Within DFT-PBEsol, NbW2CrN2 (P4mm) is found to have a net magnetic moment of 0.26 μB/atom.
A neutral O vacancy (site 2 of 2) in Mg2ScSbO6 (R3) (40-atom cell, from the pure elements) was studied in r²SCAN+rVV10, where its formation energy equals 5.36 eV.